Simulation summary

At the rev-vdW-DF2 level, SbS₂ (space group C2/m) shows a calculated band gap of 0.93 eV.